First-principles data

According to r2SCAN on r2SCAN+rVV10 geometries, the reaction Si-CH3 + NH3 → Si-NH2 + CH4 of one molecule with one Si-CH3 bond in organosilicate glass (SiCOH) with CH3/Si = 1 (Si22C22O33H66 model) (at one 1.84 Å bond picked as typical, with the attacked Si bonded to 3 O and 1 C, and the leaving C to 3 H and 1 Si at angles of 109°, 111° and 113° to the bond) (remark: the same calculation in r2SCAN+rVV10 missed its lab check on reaction energies; the glass is a bond-switching model) has a reaction energy (from the free gas and the empty glass, with the by-product removed to the gas, negative if favourable) of -0.74 eV.

According to rev-vdW-DF2, SiI3N(CH3)2(ads) → N(CH3)2(ads) + SiI3(ads) on NbSi2(10-12) with Si termination (remark: not checked against measurements) has a reaction energy (each species adsorbed separately) of -1.30 eV.

At the r2SCAN+rVV10//rev-vdW-DF2 level, metal–ligand bond scission in the adsorbed Ir(acac)3 precursor giving surface-bound Ir(acac)2 and acac species on Ir(111) (acac: acetylacetonate) (remark: this method puts whole depositions too far uphill) shows a reaction energy (each species adsorbed separately) of -1.14 eV.

At the RPBE//rev-vdW-DF2 level, *CH3CH(CH2)OH → *CH3C(CH2)OH + *H over Mo(110) (remark: not checked against measurements) shows a reaction energy (each species adsorbed separately) of -0.43 eV.

At the r2SCAN+rVV10//rev-vdW-DF2 level, the TiSi2(131) surface step Si3H8(ad) → SiH3SiHSiH3(ad) + H(ad) (Strukturbericht C54, Si/Ti-terminated, cell edges a < b < c) (remark: not checked against measurements) shows a reaction energy (each species adsorbed separately) of -0.60 eV.

At the RPBE//rev-vdW-DF2 level, the reaction H2* → 2 H* on Al-terminated Al3Ti(110) (remark: not checked against measurements) shows a reaction energy (each species adsorbed separately) of 0.02 eV.

According to rev-vdW-DF2, the reaction SiH2CH3* → CH3* + SiH2* on Si-terminated HfSi(210) (axes b < c < a) (remark: not checked against measurements) has a reaction energy (each species adsorbed separately) of 0.64 eV.

According to r2SCAN+rVV10//rev-vdW-DF2, the reaction RuOF* → RuF* + O* on Ru(0001) precovered with 3.9 O per nm² (1.02 nm² cell) (remark: this method puts whole depositions too far uphill) has a reaction energy (each species adsorbed separately) of -0.26 eV.

At the optB88-vdW//rev-vdW-DF2 level, splitting of SiH2N(CH3)2* into N(CH3)2* + SiH2* on the mixed cobalt/silicon-terminated CoSi(100) surface (remark: not checked against measurements) shows a reaction energy (each species adsorbed separately) of 0.27 eV.

At the RPBE//rev-vdW-DF2 level, the reaction CHCCH* → CHC* + CH* on Si-terminated TaSi2(10-12) (remark: not checked against measurements; the surface itself rearranges) shows a reaction energy (each species adsorbed separately) of -0.20 eV.

According to r2SCAN+rVV10//rev-vdW-DF2, the reaction Al(CH3CH(CH2)CH3)2(CH2CHCH2)* → Al(CH3CH(CH2)CH3)2* + CH2CHCH2* on Al/Co-terminated CoAl(110) (remark: this method puts whole depositions too far uphill; a bond is so stretched that an adsorbate may be little more than its pieces; the program warned about an electronic state; the slab's lower magnetic state isn't used) has a reaction energy (each species adsorbed separately) of -0.26 eV.

At the optB88-vdW//rev-vdW-DF2 level, the elementary step AlHCl2* → AlCl2* + H* on the Al-terminated (110) surface of γ-TiAl (remark: this method puts whole depositions too far uphill) shows a reaction energy (each species adsorbed separately) of -0.40 eV.

At the HSE06-D3(BJ)//r2SCAN+rVV10 level, the reaction N-H* + APTES → N-Si(OEt)2(C3H8N)* + EtOH (APTES = (3-aminopropyl)triethoxysilane) on a-Si3N4 slab terminated by NH2 (4.3 nm⁻²) and NH (4.3 nm⁻²) (1.16 nm² cell) (remark: not checked against measurements; its edge-sharing tetrahedra may be unusually reactive; one patch of a glass that a learned potential made; the slab has a lower form) shows a reaction energy (from the separated reactants to the adsorbed products) of -0.73 eV, a reaction energy (from the separated reactants to the separated products) of -0.10 eV, a reaction energy (from the separated reactants to the separated products, with the surface annealed) of -0.39 eV and a desorption energy of the gaseous product of 0.63 eV.

At the ωB97M-V//r2SCAN+rVV10 level, the reaction O-H* + SiH2(NEt2)2 → O-SiH2(NEt2)* + HNEt2 (first ligand exchange) on hydroxylated monoclinic-phase ZrO2 (-111), bridging OH site density 4.5 per nm² (1.33 nm² cell) (remark: not checked against measurements; the by-product is still bonded) shows a reaction energy (from the separated reactants to the adsorbed products, before desorption) of -1.54 eV and a desorption energy of the gaseous product of 0.94 eV.

At the rev-vdW-DF2 on r2SCAN+rVV10 geometries level, the reaction Si-N + NH3 → Si-NH2 + H-N of one molecule with one Si-N bond in hydrogenated amorphous silicon carbonitride (SiCN:H) with 21% H (modelled as Si46N32C26H28) (mean over 3 typical bonds) (remark: the same calculation in r2SCAN+rVV10 missed its lab check on reaction energies; the glass is a bond-switching model; this glass's gap and easiest reactions may be those of defects; many such bonds gave no path; at some sites the attacked bond doesn't fully break) shows a reaction energy (from the free gas and the empty glass, negative if favourable) of 1.62 eV.

According to RPBE//r2SCAN+rVV10, the reaction CF3COOH → C2OF3* + O* + H* (in which further bonds part too) on clean W(110) surface (1.13 nm² cell) (remark: not checked against measurements; other bonds change too) has a reaction energy (from the separated reactants to the adsorbed products, with the surface annealed) of -3.38 eV.